DFT results

1. monoclinic Ag2PtO4 [C2/m]: DFT-r2SCAN volume 13 Å³/atom
2. InGeBr3 [Cmcm]: r2SCAN+rVV10 volume 30 Å³/atom